gas-phase electron–OsOF3 collision process yielding the OsF3⁺ fragment ion, a neutral O atom and 2 free electrons by CCSD(T)//ωB97X-D3(BJ) (remark: not checked against measurements; some of this molecule's thresholds have a large triples correction) => thermodynamic energy threshold E_thr at 0 K 15.21 eV
gas-phase DEA reaction SnOF2 + e⁻ → SnF2 + O⁻ by B2GP-PLYP-D3(BJ)//ωB97X-D3(BJ) (remark: not checked against measurements) => thermodynamic energy threshold E_thr at 0 K 0.51 eV
gas-phase ion-pair production with cation rearrangement (e⁻ + CH2FCF3 → CF3CH2⁺ + F⁻ + e⁻), parent molecule: 1,1,1,2-tetrafluoroethane by ωB97M-V//ωB97X-D3(BJ) (remark: not checked against measurements) => thermodynamic energy threshold E_thr at 0 K 10.25 eV
the gas-phase dissociative electron attachment e⁻ + MoCl2(OMe) → MoCl2 + OCH3⁻ by ωB97M-V//ωB97X-D3(BJ) (remark: not checked against measurements) => thermodynamic energy threshold E_thr at 0 K 2.32 eV
the gas-phase dissociative electron attachment e⁻ + MnO2 → MnO + O⁻ by ωB97M-V//ωB97X-D3(BJ) (remark: not checked against measurements; unsure, as CCSD(T) disagrees) => thermodynamic energy threshold E_thr at 0 K 2.40 eV
gas-phase ion-pair formation e⁻ + GaMe3(SMe2) → GaMe3⁻ + Me2S⁺ + e⁻ by B2GP-PLYP-D3(BJ)//ωB97X-D3(BJ) (remark: not checked against measurements) => thermodynamic energy threshold E_thr at 0 K 9.31 eV
the gas-phase dissociative ionization e⁻ + In(MeCp)Me → In(MeCp) + CH3⁺ + 2 e⁻ by PBE0-D3(BJ)//ωB97X-D3(BJ) (remark: not checked against measurements) => thermodynamic energy threshold E_thr at 0 K 10.26 eV
gas-phase electron–ZnH(CF3) collision process yielding the Zn(CF3)⁺ fragment ion, a neutral H atom and 2 free electrons by ωB97M-V//ωB97X-D3(BJ) (remark: not checked against measurements) => thermodynamic energy threshold E_thr at 0 K 11.58 eV
gas-phase DI process e⁻ + IrCl2(OH) → 2e⁻ + IrCl2⁺ + OH by ωB97M-V//ωB97X-D3(BJ) (remark: not checked against measurements; a ground state's spin is unsure) => thermodynamic energy threshold E_thr at 0 K 12.55 eV
CO⁺ + Ir(SiH3)(CO)3 + 2e⁻ fragmentation channel of gas-phase Ir(SiH3)(CO)4 under electron impact by ωB97M-V//ωB97X-D3(BJ) (remark: not checked against measurements) => thermodynamic energy threshold E_thr at 0 K 15.32 eV
free-electron capture by gas-phase B2(OH)4 with loss of neutral B(OH)2 to form B(OH)2⁻, parent molecule: tetrahydroxydiboron by ωB97M-V//ωB97X-D3(BJ) (remark: not checked against measurements) => thermodynamic energy threshold E_thr at 0 K 3.90 eV
electron-induced fragmentation of gas-phase HfF into F⁺, a neutral hafnium atom and 2 outgoing electrons by PBE0-D3(BJ)//ωB97X-D3(BJ) (remark: not checked against measurements; an atom's spin-orbit lowering may be too small) => thermodynamic energy threshold E_thr at 0 K 24.18 eV
gas-phase dissociative electron attachment e⁻ + InMe2(tBu) → InMe2⁻ + tBu by B2GP-PLYP-D3(BJ)//ωB97X-D3(BJ) (remark: not checked against measurements) => thermodynamic energy threshold E_thr at 0 K 0.97 eV
the gas-phase ion-pair formation e⁻ + c-C5H10 → C5H9⁺ (SMILES [CH]1CCCC1) + H⁻ + e⁻, parent molecule: cyclopentane by r2SCAN-D4//ωB97X-D3(BJ) (remark: not checked against measurements) => thermodynamic energy threshold E_thr at 0 K 10.30 eV
gas-phase DEA pathway of Ir(CO)(PF3) with Ir(CO)⁻ as the ionic fragment and PF3 as the neutral fragment by B2GP-PLYP-D3(BJ)//ωB97X-D3(BJ) (remark: not checked against measurements; includes a large, rough spin-orbit shift) => thermodynamic energy threshold E_thr at 0 K 0.45 eV
gas-phase dissociative electron attachment e⁻ + Rh(NH2)(chd) → Rh(chd)⁻ + NH2, chd: 1,3-cyclohexadiene by PBE0-D3(BJ)//ωB97X-D3(BJ) (remark: not checked against measurements) => thermodynamic energy threshold E_thr at 0 K 3.04 eV
gas-phase dissociative electron attachment e⁻ + FeCpCl(CO) → FeCp(CO) + Cl⁻ by PBE0-D3(BJ)//ωB97X-D3(BJ) (remark: not checked against measurements; a ground state's spin is unsure) => thermodynamic energy threshold E_thr at 0 K -0.26 eV
gas-phase reaction e + AlCl(AsH3) → Al(AsH3) + Cl⁺ + 2e by B2GP-PLYP-D3(BJ)//ωB97X-D3(BJ) (remark: not checked against measurements) => thermodynamic energy threshold E_thr at 0 K 17.91 eV
the gas-phase dissociative electron attachment e⁻ + SiMe(NEt2) → SiMe + NEt2⁻ by ωB97M-V//ωB97X-D3(BJ) (remark: not checked against measurements) => thermodynamic energy threshold E_thr at 0 K 3.35 eV
gas-phase ion-pair formation e⁻ + TeH(NMe2) → Te(NMe2)⁺ + H⁻ + e⁻ by ωB97M-V//ωB97X-D3(BJ) (remark: not checked against measurements; spin-contaminated) => thermodynamic energy threshold E_thr at 0 K 9.27 eV
the gas-phase dissociative electron attachment e⁻ + InI → In⁻ + I by CCSD(T)//ωB97X-D3(BJ) (remark: not checked against measurements; an atom's spin-orbit lowering may be too small) => thermodynamic energy threshold E_thr at 0 K 2.84 eV
gas-phase reaction e + SiH3(NC4H8) → SiH2(NC4H8) + H⁺ + 2e, ligand: pyrrolidino by r2SCAN-D4//ωB97X-D3(BJ) (remark: not checked against measurements) => thermodynamic energy threshold E_thr at 0 K 17.16 eV
gas-phase dissociative electron attachment e⁻ + CuCp(N2) → Cu(N2) + Cp⁻ by ωB97M-V//ωB97X-D3(BJ) (remark: not checked against measurements; a ligand is only loosely held, with no true bond) => thermodynamic energy threshold E_thr at 0 K 1.53 eV
gas-phase ion-pair formation e⁻ + Hacac → CH3C(CH)OH⁻ + CH3CO⁺ + e⁻, parent molecule: acetylacetone (enol) by PBE0-D3(BJ)//ωB97X-D3(BJ) (remark: not checked against measurements) => thermodynamic energy threshold E_thr at 0 K 10.79 eV
the gas-phase dissociative electron attachment e⁻ + GaH2I → GaH2⁻ + I by CCSD(T)//ωB97X-D3(BJ) (remark: not checked against measurements) => thermodynamic energy threshold E_thr at 0 K 2.06 eV
the gas-phase dissociative electron attachment e⁻ + Sn(vinyl)3 → Sn(vinyl)2⁻ + C2H3 by PBE0-D3(BJ)//ωB97X-D3(BJ) (remark: not checked against measurements) => thermodynamic energy threshold E_thr at 0 K 0.75 eV
the gas-phase dissociative ionization e⁻ + WFCl5 → WCl5⁺ + F + 2 e⁻ by ωB97M-V//ωB97X-D3(BJ) (remark: not checked against measurements) => thermodynamic energy threshold E_thr at 0 K 12.40 eV
the gas-phase dissociative ionization e⁻ + Ru(CO)3(py) → Ru(CO)3⁺ + pyridine + 2 e⁻, py: pyridine by PBE0-D3(BJ)//ωB97X-D3(BJ) (remark: not checked against measurements) => thermodynamic energy threshold E_thr at 0 K 9.10 eV
gas-phase electron–InCl2(OH2) collision process yielding the InCl(OH2)⁺ fragment ion, a neutral Cl atom and 2 free electrons by ωB97M-V//ωB97X-D3(BJ) (remark: not checked against measurements) => thermodynamic energy threshold E_thr at 0 K 10.71 eV
gas-phase dissociative ionization e⁻ + TiCl4(PMe3) → TiCl4⁺ + PMe3 + 2 e⁻ by ωB97M-V//ωB97X-D3(BJ) (remark: not checked against measurements) => thermodynamic energy threshold E_thr at 0 K 12.14 eV
EI fragmentation pathway ZrH + e⁻ → Zr⁺ + H + 2e⁻ (gas phase) by r2SCAN-D4//ωB97X-D3(BJ) (remark: not checked against measurements; a ground state's spin is unsure; an atom's spin-orbit lowering may be too small) => thermodynamic energy threshold E_thr at 0 K 9.25 eV
gas-phase dissociative electron attachment e⁻ + MgMeCl → MgMe + Cl⁻ by ωB97M-V//ωB97X-D3(BJ) (remark: not checked against measurements) => thermodynamic energy threshold E_thr at 0 K 1.38 eV